First-principles data

DFT (PBEsol) gives the (0 1 0) face of monoclinic Li4SiGeO6 (Cm) (14.2 Å thick film) a mean distance to the closest neighbouring atom of 1.749 Å, a slab thickness between the outermost nuclei of 12.60 Å and a shortest interatomic distance d_min of 1.601 Å.

DFT (PBEsol) predicts that the (100) surface of LuOs2Si2 (I4/mmm) (4.1 Å film) has a mean distance to the closest neighbouring atom of 2.507 Å, a slab thickness between the outermost nuclei of 2.915 Å and a shortest interatomic distance d_min of 2.428 Å.

DFT (PBEsol) gives the (1 0 0) face of monoclinic SnGe (C2/m) (16.1 Å thick film) a mean distance to the closest neighbouring atom of 2.708 Å, a slab thickness between the outermost nuclei of 14.55 Å and a shortest interatomic distance d_min of 2.589 Å.

DFT (PBEsol) gives the (11-20) surface of TiNbRu4Al2 (R-3m) (6.4 Å film) a mean distance to the closest neighbouring atom of 2.554 Å, a slab thickness between the outermost nuclei of 4.497 Å and a shortest interatomic distance d_min of 2.510 Å.

DFT (PBEsol) gives the (100) surface of CeCu2Ge2 (I4/mmm) (6.2 Å film) a mean distance to the closest neighbouring atom of 2.532 Å, a slab thickness between the outermost nuclei of 4.393 Å and a shortest interatomic distance d_min of 2.374 Å.

DFT (PBE) predicts that the (11-20) face of rhombohedral PbSiGe2 (R3m) (6.3 Å thick film) has a mean distance to the closest neighbouring atom of 2.487 Å, a slab thickness between the outermost nuclei of 5.257 Å and a shortest interatomic distance d_min of 2.378 Å.

DFT (PBE) gives the (110) surface of CsRbSnBr6 (F-43m) (7.9 Å film) a mean distance to the closest neighbouring atom of 2.874 Å, a slab thickness between the outermost nuclei of 7.372 Å and a shortest interatomic distance d_min of 2.625 Å.

DFT (PBEsol) gives the (11-20) face of rhombohedral NiFe (R-3m) (4.9 Å thick film) a mean distance to the closest neighbouring atom of 2.394 Å, a slab thickness between the outermost nuclei of 3.646 Å and a shortest interatomic distance d_min of 2.369 Å.

DFT (PBEsol) gives the (100) surface of orthorhombic Cu2GeSe3 (Imm2) (6.0 Å film) a mean distance to the closest neighbouring atom of 2.347 Å, a slab thickness between the outermost nuclei of 4.481 Å and a shortest interatomic distance d_min of 2.321 Å.

DFT (PBEsol) gives the (0 1 0) face of orthorhombic Ta2VW3 (Cmmm) (6.8 Å thick film) a mean distance to the closest neighbouring atom of 2.682 Å, a slab thickness between the outermost nuclei of 4.636 Å and a shortest interatomic distance d_min of 2.613 Å.

DFT (PBE) predicts that the (0 1 0) face of monoclinic AuCu3Sn4 (C2/m) (6.4 Å thick film) has a mean distance to the closest neighbouring atom of 2.636 Å, a slab thickness between the outermost nuclei of 4.414 Å and a shortest interatomic distance d_min of 2.514 Å.

DFT (PBE) gives the (10-10) face of trigonal Nb2C (P-3m1) (10.9 Å thick film) a mean distance to the closest neighbouring atom of 2.161 Å, a slab thickness between the outermost nuclei of 9.464 Å and a shortest interatomic distance d_min of 2.102 Å.

DFT (PBE) predicts that the (110) surface of thortveitite-type In2Ge2O7 (C2/m) (10.6 Å film) has a mean distance to the closest neighbouring atom of 1.847 Å, a slab thickness between the outermost nuclei of 9.927 Å and a shortest interatomic distance d_min of 1.759 Å.

r2SCAN meta-GGA predicts that the (0 1 0) face of monoclinic Na6ZnGe2 (C2/m) (7.8 Å thick film) has a mean distance to the closest neighbouring atom of 2.767 Å, a slab thickness between the outermost nuclei of 6.015 Å and a shortest interatomic distance d_min of 2.355 Å.

DFT (PBEsol) gives the (10-10) surface of hcp Co (P63/mmc) (8.5 Å film) a mean distance to the closest neighbouring atom of 2.407 Å, a slab thickness between the outermost nuclei of 6.931 Å and a shortest interatomic distance d_min of 2.392 Å.

DFT (PBE) predicts that the (0 1 0) face of monoclinic Cd2ZnSTe2 (Cm) (4.4 Å thick film) has a mean distance to the closest neighbouring atom of 2.474 Å, a slab thickness between the outermost nuclei of 3.038 Å and a shortest interatomic distance d_min of 2.294 Å.